Simulation summary

crystal; space group; system; method; result
tetragonal Ti-Mo-Al compound Ti4MoAl3; No. 123; on the lattice of Ti4MoRu3; rSCAN; density of states N(E) averaged over approximately EF ± 0.2 eV 0.812 states/eV per atom
hexagonal potassium titanium chloride KTiCl3; No. 194; -; TM; "density of states N(E) averaged over approximately EF ± 0.2 eV 0.369 states/eV per atom; near-EF spin polarization 84.02 %; largest atomic spin magnetic moment 0.882 μ_B"